Simulation summary

Q: What does DFT-r2SCAN give for TaNb2Mo2Rh (I4mm, no. 107)?
A: The lattice parameter along the a axis is 4.553 Å, the lattice constant c is 19.06 Å, the theoretical density is 11.12 g cm⁻³, the avg. NN distance r_NN is 2.750 Å, the smallest first-neighbour distance of niobium is 2.728 Å and the largest Nb–ligand distance in the first coordination shell is 3.243 Å.

Q: What does DFT-PBEsol give for Sr2CaAl (P4mm, no. 99)?
A: The elastic modulus C33 is 25.90 GPa, the elastic modulus C44 is 14.75 GPa, the Poisson's ratio from the Hill-averaged bulk and shear moduli is 0.256, the longitudinal acoustic velocity (polycrystalline average) is 3.657 km s⁻¹, the v_t (polycrystal) is 2.094 km s⁻¹ and the θ_D from the mean sound velocity is 206.6 K.

Task: estimate the DFT-HSE06 result for Na3Ba3AsSb2 (P-62m, no. 189).
Answer: ΔH_f -1.0 eV per atom

Task: estimate the DFT-PBEsol result for ordered MgTe0.25S0.75 (P-43m, no. 215).
Answer: theoretical bandgap energy 1.9 eV

Task: estimate the DFT-PBEsol result for Zr4InGa (I422).
Answer: bulk modulus B 109 GPa

Q: What does PET-MAD-S 1.6 (machine-learned potential) give for HfRh4Zn2Ga (P4/mmm, no. 123) (remark: without LO-TO splitting)?
A: The highest optical phonon frequency at Γ is 234 1/cm.

Task: estimate the PET-OMAD-S+D3(BJ) (machine-learned potential) result for Sr2TaNbF14 (Pm, no. 6) (biaxially strained by +1.5% in the (001) plane).
Answer: total energy per atom referenced to zero strain 1.745 meV per atom and average in-plane stress (tensile positive) 1.406 GPa

Task: estimate the r²SCAN+SOC result for Au2InAg2Sb (P-4m2, no. 115).
Answer: DOS within ~0.2 eV of E_F 0.319 states/eV per atom

Q: What does BEEF-vdW give for WIr2Ga (P4/mmm, no. 123)?
A: The DOS within ~0.2 eV of E_F is 0.387 states/eV per atom and the mean Fermi speed is 6.504 10⁵ m/s.

Q: What does DFT-PBEsol give for NaCdClBr2 (P2_1/m, no. 11)?
A: The V/N is 28 A^3/atom.

Q: What does HISS give for ZrRuPtZn (Pmmm)?
A: The V/N is 15 A^3/atom.

Q: What does DFT-HSE06 give for ordered Cs0.5Rb0.5S (Pmc2_1, no. 26)?
A: The theoretical direct band gap is 2.936 eV.